Simulation summary

reaction Ru(dmbd)(CO)3* + O* → Ru(dmbd)(CO)2* + CO2* on Ru(10-15), dmbd: 2,3-dimethylbutadiene; optB88-vdW//rev-vdW-DF2 (remark: the same calculation in rev-vdW-DF2 missed its lab check; the barrier may be far too high, as the path may not begin at the reactant's lowest pose; only an estimate, as no saddle converged); reaction barrier referenced to the separately adsorbed reactants 1.41 eV
Langmuir–Hinshelwood step RhCl(PF3)2* + B* → Rh(PF3)2* + BCl* on the (211) surface of Rh precovered with 11.2 B per nm², A = 1.78 nm²; rev-vdW-DF2 (remark: this method missed its lab check on clean surfaces' barriers; the surface itself rearranges; a bond is so stretched that an adsorbate may be little more than its pieces; it may split as it lands); reaction barrier referenced to the separately adsorbed reactants 0.87 eV
the reaction CCCH2CHC(O)O* + O* → CCCH2CC(O)O* + OH* on Ir(100); r2SCAN+rVV10//rev-vdW-DF2 (remark: the same calculation in rev-vdW-DF2 missed its lab check); reaction barrier referenced to the separately adsorbed reactants 1.42 eV
reaction Zr(CH3)2Cp2* + H* → Zr(CH3)2(Cp)* + CpH* on Si-terminated ZrSi2(021) (axes c < a < b); r2SCAN+rVV10//rev-vdW-DF2 (remark: the same calculation in rev-vdW-DF2 missed its lab check; the saddle is only one stage's, and another may be higher; a much lower path may exist; DFT didn't follow the whole path); reaction barrier referenced to the separately adsorbed reactants 2.71 eV
reaction H2* + Cl* → HCl* + H* on Al-terminated Ni2Al3(10-11); r2SCAN+rVV10//rev-vdW-DF2 (remark: the same calculation in rev-vdW-DF2 missed its lab check; the top lies below the separated reactants or products); reaction barrier referenced to the separately adsorbed reactants 1.41 eV
the reaction ZrBr4* + AlCl2* → AlBrCl2* + ZrBr3* on Al-terminated D023-ZrAl3(110); r2SCAN+rVV10//rev-vdW-DF2 (remark: the same calculation in rev-vdW-DF2 missed its lab check); reaction barrier referenced to the separately adsorbed reactants 0.68 eV
Si2H6_ad + Br_ad → SiH3SiH2_ad + HBr_ad on HfSi(210) (Si-terminated, b < c < a); optB88-vdW//rev-vdW-DF2 (remark: the same calculation in rev-vdW-DF2 missed its lab check; an adsorbate has partly split); reaction barrier referenced to the separately adsorbed reactants 1.83 eV
the reaction MoBr4* + SiCl3* → MoBr3* + SiBrCl3* on Si-terminated hexagonal MoSi2(10-11); RPBE//rev-vdW-DF2 (remark: the surface itself rearranges); reaction barrier referenced to the separately adsorbed reactants 1.78 eV
the reaction cyclo[CH2CH2CHCHCH2CHCHCH]* + O* → cyclo[CCHCH2CH2CHCHCH2CH]* + OH* on Pt(111); optB88-vdW//rev-vdW-DF2 (remark: the same calculation in rev-vdW-DF2 missed its lab check); reaction barrier referenced to the separately adsorbed reactants 1.63 eV
reaction Ti(N(CH3)2)2Cl2* + Si* → Ti(N(CH3)2)2Cl* + SiCl* on Si-terminated C49-TiSi2(021) (axes a < c < b); r2SCAN+rVV10//rev-vdW-DF2 (remark: the same calculation in rev-vdW-DF2 missed its lab check); reaction barrier referenced to the separately adsorbed reactants 0.61 eV